Calculations on a Zn monovacancy in B4 ZnO (charge -1, spin 1/2, about Cs symmetry, nucleus: Zn with 4 O at 1.96 to 1.98 Å, 3.56 Å from the atom with the most spin) with DD-PBE0 on HSE06 geometries yield a quadrupole coupling constant of ⁶⁷Zn of -2.23 MHz and a net spin within the atom's Voronoi cell of -0.001 electrons.